DFT results

HSE06 gives interstitial C near the interface of SiO2 on 4H-SiC(1-100) (1.0 Å into the amorphous SiO2 from interface 1, bonded to 1 C + 1 O at charge +2, bonded to 1 O at charge -2) (remark: one site in one model; its rebonding leaves an atom further out short of a bond; this method missed its lab check) an isotropic C-13 hyperfine coupling of the atom with the most spin (charge state -1) of 349.3 MHz.